Simulation summary

NbHf<sub>2</sub>TiSi<sub>8</sub> (space group Pmm2) was studied in r2SCAN, where its mean density of states in a window of roughly ±0.4 eV centred on E<sub>F</sub> equals 0.314 states/eV per atom.
Within HSE06@PBE, Al<sub>2</sub>InGaN<sub>4</sub> (space group P4/mmm) (at 8 GPa) is found to have a theoretical direct band gap of 3.872 eV.
TiZrSi<sub>4</sub> (space group Amm2) (+1% uniaxial strain along [010]) was studied in PBE, where its Fermi-level density of states equals 0.212 states/eV per atom, its strain energy equals 0.903 meV per atom and its uniaxial stress (tension positive) equals 1.959 GPa.
Within PBE0, Ge<sub>2</sub>SnTiO<sub>6</sub> (space group P4/mmm) is found to have a theoretical band-gap energy of 3.57 eV.
Within PBE, Al<sub>2</sub>GaSb<sub>3</sub> (space group P3m1) is found to have a theoretical density of 4.485 g cm⁻³, a mean nearest-neighbour (NN) spacing of 2.695 Å, an a of 4.403 Å, a unit-cell edge length c of 10.78 Å and an average distance from the Sb site to its 4 nearest neighbors of 2.696 Å.
VWSb<sub>2</sub> (space group P-6m2) was studied in rSCAN, where its formation energy from the elements equals 0.34 eV atom⁻¹.
Within PBE, InGaAlP3 (space group Cm) (-4.5% uniaxial strain along [010]) is found to have a lowest q = 0 optical phonon frequency ν<sub>opt</sub> (minus sign if imaginary) of 78.11 cm^-1.
Within PBE+U, Ir<sub>4</sub>Co<sub>3</sub>CaO<sub>12</sub> (space group Im-3) is found to have a formation energy from the elements of -1.38 eV atom⁻¹.
InScY<sub>6</sub>N<sub>8</sub> (space group C2/m) (+3.6% shear strain between [001] and [010]) was studied in LDA, where its theoretical direct band gap equals 0.603 eV.
ScInO<sub>3</sub> (space group P6<sub>3</sub>/mmc) (+0.5% biaxial strain in the (0001) plane) was studied in PBEsol, where its a equals 3.442 Å, its unit-cell edge length c equals 12.46 Å, its theoretical density equals 5.396 g cm⁻³, its mean nearest-neighbour (NN) spacing equals 2.082 Å, its shortest bond length from In to its first coordination sphere equals 2.230 Å and its d<sub>max</sub> from In to its first coordination shell equals 2.230 Å.
AlGa<sub>2</sub>ScO<sub>6</sub> (space group Cm) was studied in SevenNet-l3i5 (machine-learned potential), where its incompressibility equals 150 GPa.
Within PBEsol, Zr<sub>3</sub>SiO<sub>4</sub> (space group Imm2) is found to have a formation energy from the elements of -2.23 eV atom⁻¹.
AlInAsSb (space group Pmm2) (+1% biaxial strain in the (001) plane) was studied in PBE, where its lowest q = 0 optical phonon frequency ν<sub>opt</sub> (minus sign if imaginary) equals 58.64 cm^-1.
SnLi<sub>4</sub>H<sub>4</sub> (space group I4/m) was studied in SevenNet-l3i5 (machine-learned potential) (remark: doubtful: it relaxed to a cell whose proportions differ from the given one's by over 8%), where its V/N equals 11.0 Å³ per atom.
TiRbOSe (space group Pmm2) was studied in PBEsol, where its formation energy from the elements equals -1.54 eV atom⁻¹.
Within PBEsol, TbAl4 (space group Imma) (-2% biaxial strain in the (001) plane) is found to have an a of 4.306 Å, a b-axis length of 6.036 Å, a unit-cell edge length c of 13.77 Å, a theoretical density of 4.951 g cm⁻³, a mean nearest-neighbour (NN) spacing of 2.738 Å and a shortest bond length from Al to its first coordination sphere of 2.588 Å. In experiments on unstrained TbAl4 (phase not stated), the density is 4.661 g/cm³ (X-ray density).
Within PBE, AlIn<sub>3</sub>N<sub>4</sub> (space group Pm) (-2.25% uniaxial strain along [010], other dimensions held) is found to have a strain energy of 5.734 meV per atom and a uniaxial stress (tension positive) of -5.319 GPa.
Within MACE-MPA-0 (machine-learned potential), Zn<sub>3</sub>CrAs<sub>2</sub>Cl<sub>2</sub> (space group Cmm2) (+2.25% shear strain between [010] and [001]) is found to have a strain energy of 0.859 meV per atom and a tangential stress of 0.575 GPa.
HfSi<sub>2</sub>N<sub>4</sub> (space group I-42d) was studied in PBE, where its V/N equals 10.7 Å³ per atom.
Within PBEsol, InGaAl2O6 (space group Cm) (+3% biaxial strain in the (100) plane) (remark: doubtful) is found to have a harmonic mean of the directional hole effective masses of 3.123 m_0.
Within PBE, Al<sub>5</sub>CuRu<sub>2</sub> (space group Pmm2) is found to have a formation energy from the elements of -0.43 eV atom⁻¹.
Al<sub>4</sub>As<sub>3</sub>Sb (space group Cm) was studied in SevenNet-l3i5+D3(BJ) (machine-learned potential) (remark: without LO-TO splitting), where its highest optical phonon frequency at Γ equals 353 cm^-1.
HfTi7Si8 (space group Pmmm) (-0.8% uniaxial strain along [010]) was studied in PBEsol, where its V/N equals 14.5 Å³ per atom.
Hf<sub>2</sub>CaSrO<sub>6</sub> (space group P4/mmm) (at 3 GPa) was studied in LAK, where its m<sub>e</sub>* equals 0.51 m_0.